Simulation summary

r²SCAN+U predicts that SrCaCuO3 (Imm2) has a calculated band gap of 1.7 eV.